Calculated properties

r2SCAN+rVV10 predicts that initially clean amorphous HfO2 after adsorption of 10.0 HF/nm² (simulation cell with a 1.20 nm² cross-section parallel to the surface) (remark: a rebuilt layer, which a real surface needn't reach; one patch of a glass that a learned potential made) has a mean Bader charge of added H bonded to 1 O of 0.65 e and a d(H-O), mean for added H bonded to 1 O of 0.977 Å.